Computed values

Task: estimate the r2SCAN-D4/SMD//B3LYP-D4 result for the aqueous cleavage of the Si-O bond of Si(CH3)3-OSi(CH3)2(OSi(CH3)3) by OH⁻ (3 additional explicit H₂O, etchant at 1 mol L⁻¹, associative reaction path) (remark: this method missed its lab check; the change with temperature is unreliable).
Answer: log10 of the Eyring rate constant per bond (s⁻¹) at 80 °C and 1 M etchant -1.9